{"formula": "adsorbed SF6 on bare Ru(0001)", "case": "adsorbed as the whole molecule, 0.99 per square nanometre", "xc": "r²SCAN+rVV10", "remark": "at best metastable, as a reacted form is lower in r2SCAN+rVV10", "shortest nonbonded distance from F of the adsorbed species to Ru of the substrate surface [angstrom]": 3.13, "maximum change in S–F bond length upon adsorption [angstrom]": 0.008}